{"compound": "Hf4N3", "space_group": "I4/mmm", "system": "(100) surface plane, film 6.8 angstroms in thickness", "method": "DFT-PBEsol", "remark": "doubtful: it includes the strain energy of another functional's geometry", "γ_surf [J/m²]": 1.93}
{"compound": "α-tin monosulfide", "space_group": "Pnma", "system": "(110) surface plane, film 3.8 angstroms in thickness", "method": "DFT (LDA)", "remark": "doubtful: it includes the strain energy of another functional's geometry", "γ_surf [J/m²]": 0.40}